Computed values

Compound, Space group, System, Theory, Result
La8PS3Te4, R-3m, "neutral Te vacancy, 3b site (0, 0, 0.5), under Te-rich conditions", r²SCAN+rVV10, formation energy without structural relaxation 4.37 eV
Ag2CdS2Se2Si, C2, "S vacancy, at the allowed chemical potentials that minimize its formation energy", r²SCAN with HSE06 band edges, formation energy (EF = Eg/2) 1.63 eV